Calculated properties

Task: estimate the DFT (LDA) result for Si5C2Ge3 (R3m) (P = 8 GPa).
Answer: calculated electronic band gap 0.00 eV

Task: estimate the AK13 result for InGaPAs (Pmm2).
Answer: calculated electronic band gap 1.25 eV

Q: What does DFT-PBEsol give for intermetallic Ca2Li3 (P-3m1)?
A: The calculated electronic band gap is 0.00 eV.

Task: estimate the HISS result for intermetallic W2Rh (Fd-3m).
Answer: calculated electronic band gap 0.00 eV

Q: What does WC give for AlGa2SbO7 (Cm)?
A: The calculated electronic band gap is 1.91 eV.

Task: estimate the mBEEF result for Cd2AlPN4 (Pmn21).
Answer: calculated electronic band gap 1.56 eV

Q: What does LDA (VWN) give for Sr3GeO (Imma) (remark: doubtful: the gap is so narrow that the bands may be crossed or inverted)?
A: The calculated electronic band gap is 0.09 eV.

Q: What does MS2 give for RbKPdBr4 (Pmmm)?
A: The calculated electronic band gap is 1.75 eV.

Task: estimate the HISS result for Sn2CuO2Cl2 (C2/m).
Answer: calculated electronic band gap 1.98 eV

Q: What does revTPSS give for MgP4 (P21/c) (at 5 GPa)?
A: The calculated electronic band gap is 0.41 eV.

Q: What does DFT-HSE06 give for the tin lead silicide SnPb7Si4 (P1)?
A: The calculated electronic band gap is 0.00 eV.

Task: estimate the WC result for Al3BN2P2 (P-4m2) (at 12 GPa) (remark: doubtful: the gap is so narrow that the bands may be crossed or inverted).
Answer: calculated electronic band gap 0.11 eV